DFT results

## interstitial H near the interface of amorphous HfO2 on monolayer WS2, 4.3 Å into the amorphous HfO2 from interface 1, bonded to 1 Hf + 1 O at charge +1, bonded to 2 Hf at charge -1
HSE06+D3(BJ) results
remark: one site in one model; one charge is only metastable; this method missed its lab check
trap energy above the valence band of 1L WS2, +1/0 transition: 4.37 eV
E_CBM(monolayer WS2) − ε(+1/0): -2.30 eV
+1/0 CTL referenced to the VBM of amorphous HfO2: 5.66 eV
thermodynamic transition level (+1/0), energy below the conduction band minimum of amorphous HfO2: -0.10 eV